We ran DFT (r2SCAN) on the neutral point defect V_Ag (site 1 of 3) in Ag5IrSc6 [C2/m] (vs. pure elements, 36 atoms/cell) and found that its defect formation energy is 1.0 eV.